{"formula": "MoNiSi", "sg": "F-43m", "case": "(110) surface, 5.9 Å film", "xc": "GGA-PBE", "mean nearest-neighbor separation [Å]": 2.378, "film thickness t from the outermost nuclear positions [Å]": 4.055, "shortest interatomic distance [Å]": 2.328}
{"formula": "rhombohedral dicalcium nitride (Ca2N)", "sg": "R-3m", "case": "(11-20) slab, 9.0 Å thick film", "xc": "GGA-PBE", "mean nearest-neighbor separation [Å]": 2.288, "film thickness t from the outermost nuclear positions [Å]": 7.143, "shortest interatomic distance [Å]": 2.203}